Relaxed structures from a DFT study of atomic Cl adsorbed on Si-terminated TaSi2(10-12) precovered with 15.7 F per nm²

They can include metastable forms and reference structures, such as a clean host or a free molecule. Learned potentials proposed many of the starting structures, and made any amorphous part.

A slab (ClF24Si60Ta27), relaxed in rev-vdW-DF2 with the first 45 atoms held:
112
Lattice="14.3049 0 0 -4.6427 10.6756 0 0 0 22.5" pbc="T T F"
Si 10.787 1.638 6
Si 6.519 2.264 6.038
Si -0.298 5.197 6
Si 9.74 5.822 6.038
Si 2.923 8.755 6
Si -1.344 9.381 6.038
Si 13.721 0.529 6.488
Si 2.636 4.087 6.488
Si 5.857 7.646 6.488
Ta 8.317 0.564 6.88
Si 4.068 1.101 6.86
Ta 11.538 4.123 6.88
Si 7.289 4.66 6.86
Ta 0.454 7.681 6.88
Si 10.509 8.218 6.86
Ta 0.257 3.004 7.31
Ta 3.478 6.563 7.31
Ta 6.698 10.121 7.31
Ta 1.67 0.107 7.74
Ta 4.891 3.665 7.74
Ta 8.112 7.224 7.74
Si 9.069 3.049 7.759
Si -2.015 6.607 7.759
Si 1.205 10.166 7.759
Si 12.182 1.921 8.132
Si 1.098 5.48 8.132
Si 4.319 9.038 8.132
Si 6.761 2.045 8.581
Si 2.493 2.671 8.62
Si 9.981 5.604 8.581
Si 5.714 6.229 8.62
Si -1.103 9.162 8.581
Si 8.935 9.788 8.62
Si 9.695 0.936 9.069
Si -1.389 4.494 9.069
Si 1.831 8.053 9.069
Si 0.042 1.508 9.442
Si 3.263 5.067 9.442
Si 6.483 8.625 9.442
Ta 4.291 0.971 9.461
Ta 7.512 4.53 9.461
Ta 10.733 8.088 9.461
Ta 10.536 3.411 9.891
Ta -0.548 6.97 9.891
Ta 2.672 10.528 9.891
Ta 11.932 0.521 10.293
Ta 0.847 4.07 10.251
Si 8.265 7.01 10.337
Ta 4.071 7.646 10.304
Si 5.057 3.445 10.362
Si -2.821 10.546 10.366
Si 8.165 2.336 10.724
Si 11.415 5.875 10.729
Si 0.323 9.428 10.73
Si 2.704 2.468 11.24
Si 1.671 6.629 11.209
Si 9.171 9.618 11.186
Si 4.919 10.153 11.218
Si 12.828 3.123 11.281
Si 5.958 6.018 11.255
Si 5.713 1.353 11.628
Si 8.874 4.93 11.624
Si -2.134 8.428 11.642
Ta 0.322 1.397 12.045
Ta 3.506 4.965 11.954
Ta 6.744 8.466 11.968
Si -0.711 5.503 12.136
Si 2.437 9.005 12.09
Si 10.237 1.978 12.206
Ta 9.845 7.408 12.334
Ta 3.447 0.228 12.368
Ta 6.622 3.8 12.439
Si 12.231 0.7 12.841
Ta 7.908 0.805 12.798
Si 1.024 3.881 12.839
Ta 11.164 4.513 12.942
Si 4.32 7.579 12.923
Ta 0.08 7.987 12.898
Si 3.872 2.779 13.518
F 7.189 9.891 13.646
F 7.678 7.243 13.659
F 10.444 6.314 13.948
F 10.329 8.844 14.024
Si 2.615 5.721 14.105
F 0.525 0.632 14.232
Si 8.37 2.981 14.213
Si -2.889 10.17 14.199
Si 12.241 2.539 14.335
F 5.402 2.996 14.279
Si 7.044 5.651 14.25
F 1.413 6.873 14.356
Si 4.839 0.03 14.492
F 6.498 0.478 14.487
F 9.708 3.965 14.537
F 4.301 10.402 14.523
F -1.287 7.202 14.575
F 0.512 9.076 14.832
F 2.987 2.737 14.883
Si -1.641 5.554 14.933
Si 4.386 8.787 14.914
F 5.695 6.146 14.996
F -0.683 2.655 15.166
F -0.196 5.16 15.504
F 8.058 5.66 15.491
F 2.931 5.437 15.633
F 7.944 2.696 15.736
F -2.599 9.927 15.749
Cl 11.045 1.703 15.847
F 5.729 8.747 15.751
F 3.188 8.585 15.933
F 4.536 0.559 15.963
F 11.767 5.747 16.238

A slab (ClF24Si60Ta27), relaxed in rev-vdW-DF2 with the first 45 atoms held:
112
Lattice="14.3049 0 0 -4.6427 10.6756 0 0 0 22.5" pbc="T T F"
Si 10.787 1.638 6
Si 6.519 2.264 6.038
Si -0.298 5.197 6
Si 9.74 5.822 6.038
Si 2.923 8.755 6
Si -1.344 9.381 6.038
Si 13.721 0.529 6.488
Si 2.636 4.087 6.488
Si 5.857 7.646 6.488
Ta 8.317 0.564 6.88
Si 4.068 1.101 6.86
Ta 11.538 4.123 6.88
Si 7.289 4.66 6.86
Ta 0.454 7.681 6.88
Si 10.509 8.218 6.86
Ta 0.257 3.004 7.31
Ta 3.478 6.563 7.31
Ta 6.698 10.121 7.31
Ta 1.67 0.107 7.74
Ta 4.891 3.665 7.74
Ta 8.112 7.224 7.74
Si 9.069 3.049 7.759
Si -2.015 6.607 7.759
Si 1.205 10.166 7.759
Si 12.182 1.921 8.132
Si 1.098 5.48 8.132
Si 4.319 9.038 8.132
Si 6.761 2.045 8.581
Si 2.493 2.671 8.62
Si 9.981 5.604 8.581
Si 5.714 6.229 8.62
Si -1.103 9.162 8.581
Si 8.935 9.788 8.62
Si 9.695 0.936 9.069
Si -1.389 4.494 9.069
Si 1.831 8.053 9.069
Si 0.042 1.508 9.442
Si 3.263 5.067 9.442
Si 6.483 8.625 9.442
Ta 4.291 0.971 9.461
Ta 7.512 4.53 9.461
Ta 10.733 8.088 9.461
Ta 10.536 3.411 9.891
Ta -0.548 6.97 9.891
Ta 2.672 10.528 9.891
Ta 11.933 0.524 10.302
Ta 0.847 4.085 10.25
Si 8.258 7.003 10.325
Ta 4.071 7.649 10.306
Si 5.06 3.442 10.363
Si -2.808 10.539 10.367
Si 8.17 2.334 10.725
Si 11.416 5.885 10.728
Si 0.31 9.443 10.746
Si 9.174 9.601 11.149
Si 2.703 2.464 11.235
Si 5.962 6.013 11.245
Si 1.675 6.634 11.216
Si 4.923 10.16 11.208
Si 12.824 3.143 11.276
Si 5.697 1.34 11.64
Si 8.872 4.924 11.622
Si -2.147 8.434 11.666
Ta 0.321 1.357 12.006
Ta 3.513 4.97 11.955
Ta 6.741 8.463 11.964
Si -0.701 5.497 12.136
Si 2.433 9.014 12.093
Si 10.25 1.977 12.215
Ta 9.801 7.404 12.333
Ta 3.427 0.268 12.425
Ta 6.627 3.793 12.442
Ta 7.918 0.802 12.794
Si 1.046 3.835 12.835
Si 12.285 0.689 12.859
Ta 11.162 4.534 12.936
Si 4.319 7.589 12.928
Ta 0.082 7.975 12.887
Si 3.919 2.824 13.504
F 7.189 9.883 13.646
F 7.659 7.223 13.653
F 10.479 6.351 13.947
F 9.894 8.851 14.035
Si 2.618 5.725 14.103
Si -3.942 10.504 14.079
Si 8.394 2.99 14.2
Si 12.24 2.558 14.316
F 5.433 2.993 14.304
Si 7.029 5.642 14.253
F 1.412 6.865 14.361
F -2.34 10.179 14.439
Si 4.926 0.037 14.517
F 9.715 3.995 14.537
F 4.343 10.408 14.51
F 6.559 0.489 14.553
F -1.273 7.197 14.577
F 0.538 9.072 14.82
F 3.019 2.701 14.858
Si -1.632 5.555 14.931
Si 4.398 8.793 14.917
F 5.68 6.14 14.996
F -0.638 2.656 15.073
F 0.127 0.129 15.535
F -0.192 5.146 15.503
F 8.04 5.656 15.496
F 2.93 5.422 15.63
F 7.976 2.691 15.724
F 5.736 8.737 15.759
Cl 11.088 1.761 15.875
F 3.192 8.625 15.934
F 4.522 0.505 15.984
F 11.776 5.747 16.238

A slab (F24Si60Ta27), relaxed in rev-vdW-DF2 with the first 45 atoms held:
111
Lattice="14.3049 0 0 -4.6427 10.6756 0 0 0 22.5" pbc="T T F"
Si 10.787 1.638 6
Si 6.519 2.264 6.038
Si -0.298 5.197 6
Si 9.74 5.822 6.038
Si 2.923 8.755 6
Si -1.344 9.381 6.038
Si 13.721 0.529 6.488
Si 2.636 4.087 6.488
Si 5.857 7.646 6.488
Ta 8.317 0.564 6.88
Si 4.068 1.101 6.86
Ta 11.538 4.123 6.88
Si 7.289 4.66 6.86
Ta 0.454 7.681 6.88
Si 10.509 8.218 6.86
Ta 0.257 3.004 7.31
Ta 3.478 6.563 7.31
Ta 6.698 10.121 7.31
Ta 1.67 0.107 7.74
Ta 4.891 3.665 7.74
Ta 8.112 7.224 7.74
Si 9.069 3.049 7.759
Si -2.015 6.607 7.759
Si 1.205 10.166 7.759
Si 12.182 1.921 8.132
Si 1.098 5.48 8.132
Si 4.319 9.038 8.132
Si 6.761 2.045 8.581
Si 2.493 2.671 8.62
Si 9.981 5.604 8.581
Si 5.714 6.229 8.62
Si -1.103 9.162 8.581
Si 8.935 9.788 8.62
Si 9.695 0.936 9.069
Si -1.389 4.494 9.069
Si 1.831 8.053 9.069
Si 0.042 1.508 9.442
Si 3.263 5.067 9.442
Si 6.483 8.625 9.442
Ta 4.291 0.971 9.461
Ta 7.512 4.53 9.461
Ta 10.733 8.088 9.461
Ta 10.536 3.411 9.891
Ta -0.548 6.97 9.891
Ta 2.672 10.528 9.891
Ta 11.933 0.5 10.265
Ta 0.847 4.067 10.27
Si 8.26 6.994 10.331
Ta 4.07 7.641 10.31
Si 5.069 3.447 10.371
Si -2.806 10.524 10.366
Si 8.168 2.328 10.716
Si 11.404 5.896 10.72
Si 0.312 9.44 10.746
Si 12.808 3.095 11.131
Si 2.701 2.448 11.241
Si 1.672 6.651 11.228
Si 9.176 9.611 11.176
Si 4.925 10.157 11.211
Si 5.962 6.01 11.256
Si 5.698 1.337 11.639
Si 8.896 4.907 11.634
Si -2.148 8.425 11.675
Ta 0.288 1.37 12.02
Ta 3.486 4.957 11.972
Ta 6.75 8.468 11.966
Si -0.755 5.572 12.133
Si 2.436 9.025 12.102
Si 10.284 1.961 12.206
Ta 9.797 7.397 12.341
Ta 3.432 0.261 12.422
Ta 6.649 3.789 12.455
Si 12.258 0.686 12.8
Ta 7.927 0.808 12.791
Si 0.973 3.994 12.845
Ta 11.233 4.557 12.925
Si 4.339 7.615 12.933
Ta 0.083 7.994 12.906
Si 3.907 2.81 13.504
F 7.696 7.238 13.648
Si -1.181 2.908 13.714
F 7.168 9.966 13.694
F 10.413 6.307 13.956
F 9.908 8.866 14.043
Si 2.631 5.747 14.131
Si -3.932 10.524 14.078
Si 8.462 2.977 14.189
Si 7.087 5.628 14.238
F 5.421 3.001 14.306
F 1.416 6.879 14.391
F -2.33 10.193 14.43
Si 4.933 0.052 14.512
F 6.566 0.507 14.548
F 4.369 10.434 14.529
F 9.915 3.78 14.575
F -1.262 7.235 14.649
F 2.976 2.713 14.842
F 0.551 9.091 14.834
Si 4.392 8.813 14.927
Si -1.663 5.604 14.981
F 5.77 6.136 15.027
F 13.155 2.521 15.286
F 8.157 5.604 15.434
F 0.146 0.157 15.535
F -0.238 5.133 15.568
F 8.075 2.631 15.714
F 2.952 5.445 15.657
F 5.725 8.738 15.779
F 3.179 8.664 15.94
F 4.526 0.533 15.975
F 11.735 5.795 16.279
